First-principles data

Crystal	System	Theory	Remark	Transition level above the valence band top at a hydrostatic volume change of -1.5% (+2/+1) [eV]	Transition level above the valence band top at a hydrostatic volume change of +1.5% (+2/+1) [eV]	Transition level above the valence band top at -2% biaxial strain in the (001) plane (+2/+1) [eV]	Transition level above the valence band top at +2% biaxial strain in the (001) plane (+2/+1) [eV]	Transition level above the valence band top at -1% strain under uniaxial stress along [100] in the most favourable orientation (+2/+1) [eV]	Transition level above the valence band top at +1% strain under uniaxial stress along [100] in the most favourable orientation (+2/+1) [eV]
4H-SiC	complex of a H interstitial defect and Cl replacing C, in its lowest form at each charge	HSE06	not checked against measurements	2.268	2.216	2.193	2.085	2.183	2.193